Simulation summary

LDA run on MgNi6Ti5 (No. 12), point defect v_Ti⁰ (site 2 of 3), vs. pure elements, 24 atoms/cell (remark: doubtful: it includes the strain energy of another functional's geometry) finished: formation energy = 2.32 eV
PBEsol run on AlCuRh14 (No. 123), point defect v_Rh⁰ (site 5 of 5), vs. pure elements, 32 atoms/cell finished: formation energy = 1.98 eV
r2SCAN+SOC run on Ir4SrZn8 (No. 12), point defect v_Ir⁰, vs. pure elements, 26 atoms/cell (remark: doubtful: it includes the strain energy of another functional's geometry) finished: formation energy = 1.51 eV
r2SCAN+SOC run on Bi9La2Sr (No. 123), point defect La_i⁰, vs. pure elements, 24 atoms/cell (remark: doubtful: it includes the strain energy of another functional's geometry) finished: formation energy = 0.04 eV
LDA run on GaIn5P4Sb2 (No. 8), point defect Sb_In⁰ (site 3 of 5), vs. pure elements, 36 atoms/cell (remark: doubtful: it includes the strain energy of another functional's geometry) finished: formation energy = 1.62 eV
PBEsol run on Ag2CuFrSe2 (No. 12), point defect v_Fr⁰, vs. pure elements, 24 atoms/cell finished: formation energy = 3.13 eV
optB88-vdW run on Mo3N4Zr3 (No. 155), point defect N_i⁰, vs. pure elements, 40 atoms/cell (remark: doubtful: it includes the strain energy of another functional's geometry) finished: formation energy = -1.06 eV
rVV10 run on Pt2Se10Sn2Ta (No. 164), point defect Ta_Sn⁰, vs. pure elements, 45 atoms/cell finished: formation energy = -1.32 eV
SevenNet-l3i5 (machine-learned potential) run on FeMnSi2 (No. 4), point defect H_i⁰, vs. pure elements, 32 atoms/cell finished: formation energy = 0.69 eV
SevenNet-l3i5 (machine-learned potential) run on N3Ti2W2 (No. 139), point defect v_W⁰, vs. pure elements, 35 atoms/cell finished: formation energy = -0.17 eV
PET-MAD-S 1.6 (machine-learned potential) run on La5As4Bi (R-3m), neutral La vacancy (site 1 of 3), 40-atom cell, from the pure elements finished: formation energy = 6.28 eV
r2SCAN+D3(BJ)-ATM run on ordered Zr0.25Ti1.75C (No. 6), point defect v_C⁰ (site 2 of 3), vs. pure elements, 36 atoms/cell finished: formation energy = 3.14 eV
r2SCAN+rVV10 run on HfCoAl2 (P4/mmm), neutral B interstitial, 32-atom cell, from the pure elements (remark: doubtful: it includes the strain energy of another functional's geometry) finished: formation energy = 0.43 eV
MACE-MPA-0 (machine-learned potential) run on MoNi2Si2 (No. 127), point defect v_Si⁰, vs. pure elements, 30 atoms/cell finished: formation energy = 1.45 eV
PET-OMat-S (machine-learned potential) run on Ir2Sn2Zn (No. 164), point defect Ir_Zn⁰, vs. pure elements, 30 atoms/cell finished: formation energy = 1.26 eV
r2SCAN run on C2SiZr4 (No. 11), point defect C_i⁰, vs. pure elements, 28 atoms/cell finished: formation energy = 0.33 eV
SevenNet-l3i5+D3(BJ) (machine-learned potential) run on NdAl3B4O12 (R32), neutral B vacancy (site 1 of 2), 40-atom cell, from the pure elements finished: formation energy = 10.91 eV
PBEsol run on Cr5Mo4 (No. 139), point defect v_Mo⁰, Mo-rich limit, 27-atom supercell finished: formation energy = 2.85 eV
PBEsol run on As5Cu6Sr2 (No. 139), point defect v_Cu⁰ (4-fold site), vs. pure elements, 26 atoms/cell finished: formation energy = -0.02 eV
r2SCAN run on Cu3KNa2P2 (No. 166), point defect v_P⁰, vs. pure elements, 32 atoms/cell finished: formation energy = 3.37 eV
r2SCAN run on MnCu3Al4 (P4/mmm), neutral Mn vacancy, 32-atom cell, from the pure elements finished: formation energy = 1.18 eV
AM05 run on CGe3Sn2 (No. 8), point defect v_Ge⁰ (next to 1 C), vs. pure elements, 30 atoms/cell (remark: doubtful: it includes the strain energy of another functional's geometry) finished: formation energy = 0.43 eV
SevenNet-0 (machine-learned potential) run on CN4Ti5 (No. 139), point defect v_Ti⁰ (next to 4 C and 2 N), vs. pure elements, 50 atoms/cell finished: formation energy = 5.24 eV
SevenNet-l3i5 (machine-learned potential) run on CuH2K (No. 122), point defect v_Cu⁰, vs. pure elements, 32 atoms/cell finished: formation energy = -0.26 eV